DFT results

[r2SCAN] NbPt3(001) slab in I4/mmm: E_surf = 2.12 J/m2
[r2SCAN+rVV10] La5Cu3GaSi4BrF in R3m: volume = 22.3 Å3/atom
[PBEsol] CsMg2Au4 in P4/mmm: calculated energy gap = 0.00 eV
[r2SCAN] Zr2CN in P4/mmm: degree of elongation of the equilibrium particle shape = 1.06, ECS flatness = 1, ⟨γ⟩_Wulff = 1.59 J/m2, ΔE_f (5 nm particle) = -1.339 eV/atom, degree of sphericity of the equilibrium crystal habit = 0.81
[r2SCAN+rVV10] In2SnTe(110) slab in I-42d: ionization potential = 4.67 eV
[r2SCAN+rVV10] 1T-SnSe2: modulus of rigidity (G) = 20 GPa, Young's modulus of elasticity = 49 GPa
[r2SCAN+rVV10] H-LaBO3 in P21/m, (110) surface (remark: about 0.6 eV less on a face of like energy): semilocal ionization energy = 6.35 eV, semilocal EA = 1.57 eV
[r2SCAN] Li14MnN5 in Cmmm: net magnetization = 0.00 μB/atom